DFT results

theta-Al2O3, interstitial tantalum (Ta_i), in the lowest-lying minimum on its diffusion path by r²SCAN (remark: a rival form or path lies close; not checked against measurements) → relaxation volume (charge +2, Fermi level at the valence band top) 23.0 Å³, relaxation volume (charge +2, Fermi level at the conduction band bottom) 37.4 Å³
monoclinic ZrO2 (space group P21/c), aluminum-on-zirconium substitution next to a nitrogen-on-oxygen substitution (Al_Zr–N_O), charge +2, at a 3-fold site of O, C1 symmetry, local vibrational mode: the only one by r²SCAN (remark: its lab check passed, but had no case like this) → isotope shift of the harmonic wavenumber (¹⁵N in place of ¹⁴N at the defect's N) -18.3 cm-1, isotope shift of the harmonic wavenumber (¹⁸O in place of ¹⁶O at an O 1.42 Å from the defect's N) -14.5 cm-1